Computed values

| crystal | space group | system | method | remark | result |
|---|---|---|---|---|---|
| Mg₅CaSe₆ | P31m | - | DFT-PBEsol | - | CBM effective mass 0.20 m_0 |
| IrCo2Ga | F-43m | Au substituting for Co (next to 4 Co and 4 Ir), 1 in 16 | PBEsol+DMFT | - | maximum PM-phase persistent d-shell moment 1.786 μB; largest instantaneous d-shell moment m_inst 1.983 μB |
| SnCd₃Pb₄Se₈ | Pm | neutral Sn_Pb center (site 1 of 4), vs. pure elements, 32 atoms/cell | MACE-MPA-0 (machine-learned potential) | - | E_form 0.26 eV |
| ScY₂Mg | P4mm | - | hybrid DFT (HSE06) | - | theoretical bandgap energy 0.00 eV |
| cadmium oxalate | P2₁/c | Si_C center, 8.33% Si doping | hybrid DFT (HSE06) | - | theoretical largest eigenvalue gap in the neighborhood of the Fermi level 4.124 eV; theoretical HOMO-LUMO energy gap ΔE_HL 4.124 eV |
| (110) Al₃RhRu₂ surface | P4/mmm | 4.2 Å thick | HISS+SOC | - | theoretical bandgap energy 0.00 eV |
| (010) PbK₂SeTe surface | P2₁/m | 6.8 Å thick | TASK | - | ionisation energy 3.88 eV |
| WV | Pm3̄m | neutral Bᵢ center, supercell of 32 atoms | WC | - | average DOS within approximately ±0.4 eV of the Fermi level 0.803 states/eV per atom |
| CaPdAlSi2 | I-4m2 | (100) surface, 4.1 Å film | DFT (LDA) | - | average DOS within approximately ±0.2 eV of the Fermi level 0.286 states/eV per atom |
| ordered Ga₀.₂Al₀.₈N | Immm | - | DFT (r2SCAN) | - | CBM effective mass 0.55 m_0 |
| cubic trivanadium silicide | - | Ru_V center, 1/24 substitution | hybrid DFT (HSE06) | doubtful: it includes the strain energy of another functional's geometry | substitution energy -1.38 eV |
| AsSeCl | - | neutral Se_Cl center in a sheet, vs. pure elements, 36 atoms/cell | hybrid DFT (HSE06) | doubtful: it includes the strain energy of another functional's geometry | E_form 1.28 eV |